Relaxed structures from a DFT study of Al(CH3CH(CH2)CH3)3 adsorbed on Al-terminated RuAl(100) precovered with 1.9 Me-amd per nm²

They can include metastable forms and reference structures, such as a clean host or a free molecule. Learned potentials proposed many of the starting structures, and made any amorphous part.

A slab (Al73C24H54N6Ru54), relaxed in rev-vdW-DF2 with the first 72 atoms held:
211
Lattice="12.6974 0 0 0 12.6974 0 0 0 32.5" pbc="T T F"
Al 0 0 6
Al 4.233 0 6
Al 8.465 0 6
Al 2.116 2.116 6
Al 6.349 2.116 6
Al 10.581 2.116 6
Al 0 4.233 6
Al 4.233 4.233 6
Al 8.465 4.233 6
Al 2.116 6.349 6
Al 6.349 6.349 6
Al 10.581 6.349 6
Al 0 8.465 6
Al 4.233 8.465 6
Al 8.465 8.465 6
Al 2.116 10.581 6
Al 6.349 10.581 6
Al 10.581 10.581 6
Ru 2.116 0 7.496
Ru 6.349 0 7.496
Ru 10.581 0 7.496
Ru 0 2.116 7.496
Ru 4.233 2.116 7.496
Ru 8.465 2.116 7.496
Ru 2.116 4.233 7.496
Ru 6.349 4.233 7.496
Ru 10.581 4.233 7.496
Ru 0 6.349 7.496
Ru 4.233 6.349 7.496
Ru 8.465 6.349 7.496
Ru 2.116 8.465 7.496
Ru 6.349 8.465 7.496
Ru 10.581 8.465 7.496
Ru 0 10.581 7.496
Ru 4.233 10.581 7.496
Ru 8.465 10.581 7.496
Al 0 0 8.993
Al 4.233 0 8.993
Al 8.465 0 8.993
Al 2.116 2.116 8.993
Al 6.349 2.116 8.993
Al 10.581 2.116 8.993
Al 0 4.233 8.993
Al 4.233 4.233 8.993
Al 8.465 4.233 8.993
Al 2.116 6.349 8.993
Al 6.349 6.349 8.993
Al 10.581 6.349 8.993
Al 0 8.465 8.993
Al 4.233 8.465 8.993
Al 8.465 8.465 8.993
Al 2.116 10.581 8.993
Al 6.349 10.581 8.993
Al 10.581 10.581 8.993
Ru 2.116 0 10.489
Ru 6.349 0 10.489
Ru 10.581 0 10.489
Ru 0 2.116 10.489
Ru 4.233 2.116 10.489
Ru 8.465 2.116 10.489
Ru 2.116 4.233 10.489
Ru 6.349 4.233 10.489
Ru 10.581 4.233 10.489
Ru 0 6.349 10.489
Ru 4.233 6.349 10.489
Ru 8.465 6.349 10.489
Ru 2.116 8.465 10.489
Ru 6.349 8.465 10.489
Ru 10.581 8.465 10.489
Ru 0 10.581 10.489
Ru 4.233 10.581 10.489
Ru 8.465 10.581 10.489
Al 2.118 2.124 11.947
Al 8.464 8.467 11.947
Al 4.244 0.001 11.952
Al 8.462 0.003 11.955
Al 6.357 2.106 11.967
Al 10.581 2.128 11.975
Al 4.225 4.24 11.965
Al 8.469 4.225 11.954
Al 12.692 4.233 11.97
Al 6.349 6.346 11.955
Al 10.591 6.346 11.965
Al 2.115 6.357 11.964
Al 0.017 8.454 11.986
Al 4.215 8.463 11.975
Al 2.113 10.566 11.957
Al 6.346 10.587 11.961
Al 10.58 10.595 11.963
Al 12.688 12.687 11.954
Ru 2.119 0.003 13.479
Ru 10.582 0.033 13.542
Ru 4.236 2.116 13.536
Ru 8.494 2.117 13.541
Ru 12.687 2.126 13.511
Ru 2.088 4.228 13.527
Ru 6.344 4.229 13.526
Ru 10.597 4.255 13.536
Ru 8.493 6.348 13.505
Ru 12.677 6.327 13.538
Ru 4.24 6.376 13.544
Ru 6.334 8.478 13.499
Ru 10.594 8.458 13.494
Ru 4.249 10.568 13.512
Ru 8.434 10.58 13.519
Ru 2.115 8.467 13.583
Ru 12.695 10.549 13.551
Ru 6.343 12.67 13.556
Al 0.006 0.001 14.736
Al 8.482 4.236 14.742
Al 2.098 6.342 14.737
Al 6.377 6.371 14.747
Al 8.467 8.461 14.727
Al 2.14 10.596 14.746
Al 10.558 10.578 14.744
Al 8.469 12.691 14.744
Al 2.095 2.111 14.751
Al 6.37 2.101 14.773
Al 4.209 4.252 14.769
Al 4.219 12.674 14.764
Al 12.659 4.204 14.95
Al 10.608 6.38 14.935
Al 6.312 10.536 14.944
Al 10.629 2.18 14.95
Al 12.661 8.402 14.952
Al 4.259 8.506 14.951
N 10.83 2.347 16.905
N 12.501 3.994 16.909
N 10.646 6.689 16.884
N 12.351 8.303 16.907
N 4.559 8.608 16.903
N 6.228 10.26 16.893
H 9.127 1.151 17.071
H 9.493 4.963 17.12
H 0.934 5.741 17.064
H 2.887 7.383 17.142
H 1.361 9.479 17.148
H 7.364 11.994 17.123
H 1.064 12.083 17.326
C 11.373 7.619 17.522
C 5.517 9.315 17.525
H 3.124 0.794 17.561
C 11.704 3.132 17.558
H 0.665 1.083 17.676
C 9.945 1.512 17.713
C 0.644 4.889 17.7
C 9.71 5.891 17.675
C 3.785 7.669 17.712
C 0.473 9.19 17.731
C 7.148 11.072 17.687
H 8.744 6.405 17.845
H 4.338 6.737 17.936
H 8.116 10.569 17.876
H 1.574 4.399 18.044
H 12.648 10.122 18.011
C 1.14 0.179 18.089
H 10.457 0.621 18.13
H 3.235 11.079 18.128
C 2.597 0.445 18.474
H 5.877 1.009 18.5
H 9.48 2.07 18.54
H 0.123 5.312 18.574
H 6.715 11.382 18.649
H 6.524 2.631 18.668
H 10.126 5.594 18.651
H 3.442 8.111 18.663
H 0.833 8.699 18.653
C 3.268 11.842 18.924
C 11.057 7.934 18.97
C 5.825 8.994 18.973
H 0.56 12.555 18.974
C 11.779 3.029 19.07
H 5.741 7.914 19.145
H 2.123 2.432 19.195
H 10.001 7.745 19.194
H 11.267 8.986 19.196
H 4.326 12.003 19.184
C 6.133 1.776 19.256
H 6.838 9.302 19.251
H 11.633 1.994 19.399
C 2.693 1.546 19.541
H 0.049 3.365 19.454
H 10.993 3.637 19.548
H 7.998 0.716 19.578
H 3.255 4.976 19.612
H 11.659 7.324 19.664
H 5.119 9.491 19.66
H 2.758 11.432 19.816
H 5.784 5.108 20.018
Al 4.429 2.269 20.147
C 7.24 1.242 20.191
H 8.344 3.128 20.227
H 2.144 1.218 20.451
C 3.086 5.354 20.638
H 2.979 6.448 20.565
H 6.171 12.088 20.69
C 7.957 2.374 20.93
H 2.128 4.939 20.991
C 5.566 5.506 21.025
H 5.539 6.604 20.954
C 6.69 0.22 21.194
H 8.804 1.991 21.522
H 7.272 2.891 21.62
C 4.241 4.958 21.56
H 6.408 5.231 21.678
C 4.295 3.431 21.765
H 7.49 12.485 21.815
H 5.97 0.697 21.886
H 3.369 3.113 22.282
H 5.12 3.192 22.461
H 4.06 5.441 22.541

A slab (Al73C24H54N6Ru54), relaxed in rev-vdW-DF2 with the first 72 atoms held:
211
Lattice="12.6974 0 0 0 12.6974 0 0 0 32.5" pbc="T T F"
Al 0 0 6
Al 4.233 0 6
Al 8.465 0 6
Al 2.116 2.116 6
Al 6.349 2.116 6
Al 10.581 2.116 6
Al 0 4.233 6
Al 4.233 4.233 6
Al 8.465 4.233 6
Al 2.116 6.349 6
Al 6.349 6.349 6
Al 10.581 6.349 6
Al 0 8.465 6
Al 4.233 8.465 6
Al 8.465 8.465 6
Al 2.116 10.581 6
Al 6.349 10.581 6
Al 10.581 10.581 6
Ru 2.116 0 7.496
Ru 6.349 0 7.496
Ru 10.581 0 7.496
Ru 0 2.116 7.496
Ru 4.233 2.116 7.496
Ru 8.465 2.116 7.496
Ru 2.116 4.233 7.496
Ru 6.349 4.233 7.496
Ru 10.581 4.233 7.496
Ru 0 6.349 7.496
Ru 4.233 6.349 7.496
Ru 8.465 6.349 7.496
Ru 2.116 8.465 7.496
Ru 6.349 8.465 7.496
Ru 10.581 8.465 7.496
Ru 0 10.581 7.496
Ru 4.233 10.581 7.496
Ru 8.465 10.581 7.496
Al 0 0 8.993
Al 4.233 0 8.993
Al 8.465 0 8.993
Al 2.116 2.116 8.993
Al 6.349 2.116 8.993
Al 10.581 2.116 8.993
Al 0 4.233 8.993
Al 4.233 4.233 8.993
Al 8.465 4.233 8.993
Al 2.116 6.349 8.993
Al 6.349 6.349 8.993
Al 10.581 6.349 8.993
Al 0 8.465 8.993
Al 4.233 8.465 8.993
Al 8.465 8.465 8.993
Al 2.116 10.581 8.993
Al 6.349 10.581 8.993
Al 10.581 10.581 8.993
Ru 2.116 0 10.489
Ru 6.349 0 10.489
Ru 10.581 0 10.489
Ru 0 2.116 10.489
Ru 4.233 2.116 10.489
Ru 8.465 2.116 10.489
Ru 2.116 4.233 10.489
Ru 6.349 4.233 10.489
Ru 10.581 4.233 10.489
Ru 0 6.349 10.489
Ru 4.233 6.349 10.489
Ru 8.465 6.349 10.489
Ru 2.116 8.465 10.489
Ru 6.349 8.465 10.489
Ru 10.581 8.465 10.489
Ru 0 10.581 10.489
Ru 4.233 10.581 10.489
Ru 8.465 10.581 10.489
Al 2.11 2.115 11.946
Al 12.695 4.229 11.944
Al 10.58 6.346 11.946
Al 8.468 0.002 11.965
Al 6.353 2.106 11.971
Al 10.569 2.103 11.966
Al 4.237 4.249 11.956
Al 8.462 4.234 11.956
Al 6.342 6.346 11.962
Al 2.121 6.355 11.95
Al 0.016 8.471 11.959
Al 4.245 8.478 11.988
Al 8.464 8.47 11.965
Al 2.111 10.574 11.964
Al 6.342 10.575 11.977
Al 10.57 10.585 11.973
Al 0.001 12.695 11.958
Al 4.238 12.695 11.964
Ru 2.143 0.004 13.513
Ru 4.238 2.115 13.488
Ru 12.691 2.119 13.526
Ru 2.11 4.232 13.509
Ru 6.348 4.202 13.537
Ru 10.584 4.226 13.519
Ru 0 6.343 13.508
Ru 4.229 6.383 13.546
Ru 8.47 6.377 13.513
Ru 6.376 8.478 13.54
Ru 10.579 8.475 13.496
Ru 4.243 10.604 13.537
Ru 8.443 10.56 13.528
Ru 12.665 10.581 13.544
Ru 6.331 12.679 13.526
Ru 8.431 2.121 13.551
Ru 2.151 8.462 13.552
Ru 10.586 12.665 13.551
Al 2.138 2.114 14.75
Al 4.228 4.233 14.75
Al 6.351 6.345 14.735
Al 10.581 6.368 14.745
Al 2.114 10.585 14.742
Al 8.447 12.677 14.736
Al 0.031 0.004 14.757
Al 10.557 2.094 14.773
Al 12.694 4.234 14.767
Al 8.47 4.262 14.752
Al 2.111 6.342 14.759
Al -0.001 8.461 14.754
Al 4.263 0.033 14.926
Al 6.293 2.058 14.936
Al 8.5 8.492 14.938
Al 10.515 10.531 14.945
Al 6.326 10.564 14.946
Al 4.306 8.535 14.955
N 4.311 0.347 16.872
N 5.978 1.996 16.881
N 8.837 8.518 16.888
N 4.534 8.695 16.915
N 10.384 10.28 16.897
N 6.144 10.402 16.908
H 7.236 12.178 17.048
H 7.69 3.164 17.132
H 7.191 7.251 17.115
H 2.938 7.364 17.091
H 3.269 11.252 17.117
H 11.383 12.098 17.102
H 0.319 3.572 17.231
H 1.247 5.761 17.309
C 5.017 1.294 17.504
H 11.607 4.627 17.478
C 9.718 9.298 17.528
C 5.39 9.507 17.559
C 6.776 2.912 17.692
C 8.11 7.516 17.665
C 3.721 7.8 17.73
C 11.153 11.213 17.716
C 6.936 11.341 17.699
C 3.418 12.198 17.663
H 8.687 6.582 17.797
H 2.422 12.652 17.815
H 6.254 3.865 17.909
C 12.531 4.259 17.96
H 4.303 6.956 18.15
H 11.969 6.979 18.1
H 12.117 10.796 18.067
H 7.858 10.885 18.099
C 0.784 5.433 18.267
H 6.366 11.782 18.534
H 7.094 2.46 18.644
H 3.209 8.32 18.559
H 10.584 11.57 18.593
H 3.84 11.938 18.648
H 12.64 0.748 18.67
H 7.801 7.882 18.656
H 1.407 1.677 18.845
H 2.489 4.153 18.752
C 0.029 6.637 18.825
H 9.46 4.314 18.923
C 4.707 1.612 18.952
H 0.709 7.482 19.026
C 9.991 9.06 19.002
H 4.811 2.689 19.141
C 5.487 9.399 19.069
H 3.685 1.32 19.212
C 1.924 4.993 19.191
H 9.886 8 19.256
H 11.007 9.37 19.27
C 0.494 1.378 19.398
H 2.634 5.81 19.392
H 5.428 8.351 19.39
Al 12.196 3.088 19.533
H 6.423 9.817 19.451
H 5.392 1.092 19.644
H 9.293 9.628 19.642
H 4.655 9.932 19.559
H 9.432 1.857 19.76
H 12.207 6.388 19.766
C 9.114 4.621 19.927
H 8.014 4.671 19.896
H 9.496 5.637 20.109
H 1.537 4.666 20.178
H 1.547 12.411 20.293
C 0.884 0.54 20.625
H 11.803 11.968 20.577
H 7.984 2.203 20.735
C 9.085 2.233 20.742
C 9.604 3.65 21.003
C 11.141 3.666 21.122
H 2.553 1.846 21.179
C 12.363 12.592 21.29
H 11.467 4.695 21.372
H 9.437 1.529 21.51
C 1.672 1.373 21.641
H 11.674 0.664 21.674
H 11.441 3.043 21.984
H 9.172 3.983 21.967
H 1.041 2.177 22.058
H 12.661 11.956 22.138
H 2.022 0.758 22.484

A slab (Al73C24H54N6Ru54), relaxed in rev-vdW-DF2 with the first 72 atoms held:
211
Lattice="12.6974 0 0 0 12.6974 0 0 0 32.5" pbc="T T F"
Al 0 0 6
Al 4.233 0 6
Al 8.465 0 6
Al 2.116 2.116 6
Al 6.349 2.116 6
Al 10.581 2.116 6
Al 0 4.233 6
Al 4.233 4.233 6
Al 8.465 4.233 6
Al 2.116 6.349 6
Al 6.349 6.349 6
Al 10.581 6.349 6
Al 0 8.465 6
Al 4.233 8.465 6
Al 8.465 8.465 6
Al 2.116 10.581 6
Al 6.349 10.581 6
Al 10.581 10.581 6
Ru 2.116 0 7.496
Ru 6.349 0 7.496
Ru 10.581 0 7.496
Ru 0 2.116 7.496
Ru 4.233 2.116 7.496
Ru 8.465 2.116 7.496
Ru 2.116 4.233 7.496
Ru 6.349 4.233 7.496
Ru 10.581 4.233 7.496
Ru 0 6.349 7.496
Ru 4.233 6.349 7.496
Ru 8.465 6.349 7.496
Ru 2.116 8.465 7.496
Ru 6.349 8.465 7.496
Ru 10.581 8.465 7.496
Ru 0 10.581 7.496
Ru 4.233 10.581 7.496
Ru 8.465 10.581 7.496
Al 0 0 8.993
Al 4.233 0 8.993
Al 8.465 0 8.993
Al 2.116 2.116 8.993
Al 6.349 2.116 8.993
Al 10.581 2.116 8.993
Al 0 4.233 8.993
Al 4.233 4.233 8.993
Al 8.465 4.233 8.993
Al 2.116 6.349 8.993
Al 6.349 6.349 8.993
Al 10.581 6.349 8.993
Al 0 8.465 8.993
Al 4.233 8.465 8.993
Al 8.465 8.465 8.993
Al 2.116 10.581 8.993
Al 6.349 10.581 8.993
Al 10.581 10.581 8.993
Ru 2.116 0 10.489
Ru 6.349 0 10.489
Ru 10.581 0 10.489
Ru 0 2.116 10.489
Ru 4.233 2.116 10.489
Ru 8.465 2.116 10.489
Ru 2.116 4.233 10.489
Ru 6.349 4.233 10.489
Ru 10.581 4.233 10.489
Ru 0 6.349 10.489
Ru 4.233 6.349 10.489
Ru 8.465 6.349 10.489
Ru 2.116 8.465 10.489
Ru 6.349 8.465 10.489
Ru 10.581 8.465 10.489
Ru 0 10.581 10.489
Ru 4.233 10.581 10.489
Ru 8.465 10.581 10.489
Al 12.694 4.225 11.947
Al 6.35 10.578 11.947
Al 4.224 0.003 11.964
Al 8.466 0.002 11.955
Al 2.122 2.115 11.969
Al 6.344 2.124 11.954
Al 10.588 2.109 11.964
Al 4.234 4.221 11.975
Al 8.457 4.243 11.967
Al 6.351 6.346 11.955
Al 10.57 6.348 11.952
Al 2.126 6.361 11.954
Al 0.004 8.48 11.957
Al 4.234 8.452 11.964
Al 8.468 8.46 11.962
Al 2.099 10.592 11.986
Al 10.598 10.583 11.975
Al 0.002 12.688 11.964
Ru 2.138 0.021 13.538
Ru 6.322 0 13.502
Ru 0.026 2.121 13.522
Ru 4.215 2.095 13.539
Ru 8.469 2.119 13.525
Ru 2.125 4.225 13.505
Ru 6.319 4.233 13.541
Ru 10.577 4.232 13.536
Ru 4.231 6.317 13.542
Ru 12.695 6.346 13.481
Ru 6.382 8.465 13.522
Ru 10.567 8.478 13.51
Ru 4.22 10.588 13.494
Ru 8.48 10.567 13.502
Ru 10.575 12.67 13.544
Ru 8.472 6.376 13.555
Ru 2.119 8.498 13.553
Ru 0.003 10.577 13.581
Al 0.022 0.004 14.734
Al 6.332 2.112 14.74
Al 2.11 6.348 14.737
Al 6.347 6.353 14.746
Al 12.675 8.449 14.749
Al 4.256 8.469 14.746
Al 6.348 10.585 14.727
Al 8.437 12.675 14.746
Al 10.603 2.097 14.77
Al 0.02 4.236 14.751
Al 8.442 4.247 14.772
Al 10.595 6.372 14.763
Al 2.148 2.147 14.944
Al 4.18 4.171 14.946
Al 8.505 8.51 14.948
Al 10.556 10.54 14.949
Al 4.21 12.668 14.935
Al 2.154 10.647 14.956
N 2.287 2.368 16.9
N 3.984 3.987 16.9
N 8.623 8.759 16.9
N 10.269 10.433 16.901
N 2.468 10.757 16.911
N 4.198 12.345 16.883
H 0.529 1.255 17.047
H 5.422 1.324 17.118
H 5.199 5.675 17.077
H 7.534 6.993 17.12
H 11.925 11.686 17.119
H 0.74 9.611 17.153
H 1.245 6.978 17.351
H 11.974 5.438 17.49
C 9.339 9.7 17.534
C 3.46 11.425 17.522
C 3.181 3.129 17.551
C 5.184 0.394 17.661
C 1.368 1.559 17.694
C 4.862 4.833 17.703
H 1.733 5.311 17.735
C 7.746 7.906 17.701
C 1.624 9.9 17.742
C 11.045 11.374 17.705
H 6.137 12.541 17.789
H 6.774 8.383 17.933
H 5.764 4.295 18.043
H 11.663 7.835 18.004
H 2.129 8.967 18.05
H 10.48 12.293 17.955
H 1.834 0.638 18.088
C 1.182 6.185 18.116
H 8.586 3.537 18.302
H 9.236 5.167 18.268
C 12.423 5.83 18.427
H 0.93 2.12 18.534
H 4.356 5.271 18.581
H 8.216 7.581 18.642
H 1.26 10.417 18.648
H 11.42 10.926 18.639
H 4.812 0.686 18.656
C 11.645 7.089 18.817
C 8.969 4.343 18.958
H 1.695 6.55 19.024
H 10.59 6.863 19.034
C 9.075 9.974 19.001
C 3.781 11.106 18.969
C 3.296 3.031 19.059
H 3.489 10.081 19.224
H 9.162 11.048 19.214
H 4.856 11.209 19.161
H 0.4 3.959 19.274
H 7.1 5.378 19.324
H 8.071 9.653 19.298
H 2.901 2.083 19.439
H 4.343 3.114 19.375
C 12.346 4.736 19.507
H 2.741 3.846 19.554
H 9.802 9.452 19.647
H 12.256 0.864 19.726
H 12.086 7.551 19.719
H 3.255 11.781 19.666
H 6.75 2.922 19.772
Al 10.65 3.77 19.849
C 7.844 4.807 19.912
C 7.11 3.621 20.543
H 12.691 5.156 20.476
H 8.895 6.616 20.576
H 11.132 12.46 20.55
C 12.005 0.415 20.702
H 9.669 1.736 21.031
C 8.365 5.75 21.002
H 0.156 12.479 21.009
H 6.242 3.958 21.133
H 0.692 2.769 21.175
H 7.771 3.056 21.218
C 10.532 2.383 21.279
H 7.547 6.133 21.633
C 11.704 1.497 21.739
H 9.07 5.227 21.676
C 0.264 2.303 22.076
H 10.179 2.981 22.148
H 1.039 1.657 22.518
H 11.397 0.976 22.667
H 0.045 3.107 22.796

A slab (Al73C24H54N6Ru54), relaxed in rev-vdW-DF2 with the first 72 atoms held:
211
Lattice="12.6974 0 0 0 12.6974 0 0 0 32.5" pbc="T T F"
Al 0 0 6
Al 4.233 0 6
Al 8.465 0 6
Al 2.116 2.116 6
Al 6.349 2.116 6
Al 10.581 2.116 6
Al 0 4.233 6
Al 4.233 4.233 6
Al 8.465 4.233 6
Al 2.116 6.349 6
Al 6.349 6.349 6
Al 10.581 6.349 6
Al 0 8.465 6
Al 4.233 8.465 6
Al 8.465 8.465 6
Al 2.116 10.581 6
Al 6.349 10.581 6
Al 10.581 10.581 6
Ru 2.116 0 7.496
Ru 6.349 0 7.496
Ru 10.581 0 7.496
Ru 0 2.116 7.496
Ru 4.233 2.116 7.496
Ru 8.465 2.116 7.496
Ru 2.116 4.233 7.496
Ru 6.349 4.233 7.496
Ru 10.581 4.233 7.496
Ru 0 6.349 7.496
Ru 4.233 6.349 7.496
Ru 8.465 6.349 7.496
Ru 2.116 8.465 7.496
Ru 6.349 8.465 7.496
Ru 10.581 8.465 7.496
Ru 0 10.581 7.496
Ru 4.233 10.581 7.496
Ru 8.465 10.581 7.496
Al 0 0 8.993
Al 4.233 0 8.993
Al 8.465 0 8.993
Al 2.116 2.116 8.993
Al 6.349 2.116 8.993
Al 10.581 2.116 8.993
Al 0 4.233 8.993
Al 4.233 4.233 8.993
Al 8.465 4.233 8.993
Al 2.116 6.349 8.993
Al 6.349 6.349 8.993
Al 10.581 6.349 8.993
Al 0 8.465 8.993
Al 4.233 8.465 8.993
Al 8.465 8.465 8.993
Al 2.116 10.581 8.993
Al 6.349 10.581 8.993
Al 10.581 10.581 8.993
Ru 2.116 0 10.489
Ru 6.349 0 10.489
Ru 10.581 0 10.489
Ru 0 2.116 10.489
Ru 4.233 2.116 10.489
Ru 8.465 2.116 10.489
Ru 2.116 4.233 10.489
Ru 6.349 4.233 10.489
Ru 10.581 4.233 10.489
Ru 0 6.349 10.489
Ru 4.233 6.349 10.489
Ru 8.465 6.349 10.489
Ru 2.116 8.465 10.489
Ru 6.349 8.465 10.489
Ru 10.581 8.465 10.489
Ru 0 10.581 10.489
Ru 4.233 10.581 10.489
Ru 8.465 10.581 10.489
Al 10.584 6.347 11.949
Al 4.232 12.689 11.947
Al 12.688 0.011 11.965
Al 2.106 2.116 11.95
Al 6.359 2.125 11.955
Al 10.583 2.113 11.955
Al 0.002 4.228 11.962
Al 4.235 4.246 11.954
Al 8.469 4.218 11.962
Al 2.131 6.351 11.975
Al 6.332 6.361 11.985
Al -0.001 8.465 11.955
Al 4.234 8.457 11.964
Al 8.455 8.47 11.967
Al 2.125 10.572 11.962
Al 6.356 10.581 11.972
Al 10.573 10.587 11.956
Al 8.465 12.683 11.977
Ru 2.113 0 13.529
Ru 10.55 -0.001 13.542
Ru 4.231 2.113 13.478
Ru 8.464 2.083 13.541
Ru 2.102 4.245 13.509
Ru 10.616 4.233 13.524
Ru 6.352 4.259 13.543
Ru 0.017 6.334 13.507
Ru 8.453 6.354 13.491
Ru 2.11 8.436 13.547
Ru 6.366 8.487 13.54
Ru 10.55 8.464 13.51
Ru 0.003 10.583 13.519
Ru 4.262 10.586 13.527
Ru 6.36 12.69 13.512
Ru 0.007 2.144 13.552
Ru 4.233 6.343 13.574
Ru 8.444 10.56 13.552
Al 6.342 2.116 14.745
Al 10.581 2.12 14.743
Al 4.211 4.216 14.742
Al 8.488 4.234 14.74
Al 10.579 6.351 14.733
Al 12.669 8.442 14.743
Al 4.252 8.466 14.737
Al 10.566 10.577 14.743
Al 4.251 0.007 14.751
Al 12.678 0.013 14.768
Al 2.131 2.137 14.761
Al 2.137 10.564 14.756
Al 6.378 6.403 14.94
Al 8.428 8.427 14.937
Al 0.043 4.278 14.951
Al 2.095 6.308 14.954
Al 6.379 10.616 14.962
Al 8.417 12.639 14.96
N 0.192 4.503 16.902
N 1.866 6.152 16.912
N 6.7 6.442 16.893
N 8.366 8.096 16.883
N 6.5 10.874 16.925
N 8.225 12.47 16.922
H 4.766 9.72 17.047
H 9.561 1.368 17.078
H 11.724 2.782 17.084
H 5.047 5.187 17.125
H 3.582 7.326 17.106
H 9.536 9.808 17.135
H 4.398 2.466 17.536
C 0.958 5.396 17.55
C 7.671 7.133 17.509
C 7.385 11.646 17.574
C 9.101 0.615 17.735
C 12.02 3.644 17.704
C 5.953 5.467 17.685
C 2.727 7.012 17.726
C 9.301 8.88 17.682
C 5.551 10.096 17.722
H 12.363 9.478 17.787
H 5.216 0.948 17.946
H 2.029 1.376 17.911
H 6.52 4.534 17.861
H 10.26 8.353 17.854
H 1.322 10.115 17.922
H 11.089 4.152 18.024
H 2.216 7.93 18.07
H 12.624 11.206 18.075
H 2.937 12.578 18.126
H 9.926 0.046 18.208
H 6.017 9.218 18.207
C 0.302 10.194 18.334
C 4.78 1.867 18.378
H 8.557 1.164 18.523
H 5.039 10.703 18.489
H 12.525 3.238 18.593
H 3.14 6.489 18.604
C 2.509 0.74 18.68
H 5.624 5.871 18.658
H 8.882 9.174 18.657
H 5.592 2.434 18.866
C 8.027 6.787 18.942
C 0.781 5.564 19.045
H 9.088 6.977 19.141
C 7.459 11.606 19.087
H 7.829 5.73 19.153
C 3.657 1.519 19.36
H 12.449 5.344 19.351
H 1.017 6.586 19.361
H 8.505 11.608 19.422
H 6.973 10.72 19.505
H 6.979 12.495 19.527
H 1.444 4.882 19.606
H 3.245 2.472 19.75
H 7.443 7.382 19.665
C 0.273 9.963 19.846
H 10.837 9.502 19.9
Al 1.225 0.093 20.041
H 0.54 8.902 20.029
H 11.218 11.21 20.214
H 4.566 12.436 20.232
H 11.79 1.471 20.294
H 2.318 10.532 20.283
C 11.556 10.174 20.391
C 4.216 0.734 20.553
H 0.525 2.444 20.574
C 1.299 10.868 20.558
C 0.051 1.482 20.854
H 5.061 1.254 21.032
H 3.456 0.576 21.342
H 11.51 9.992 21.475
H 1.218 10.734 21.653
H 10.635 0.301 22.233
C 12.457 1.502 22.365
H 11.906 2.434 22.602
H 12.092 12.07 22.649
C 11.576 0.332 22.804
H 1.709 2.362 22.863
H 1.623 0.59 23.036
C 1.058 1.53 23.174
H 11.321 0.407 23.873
H 0.863 1.637 24.252
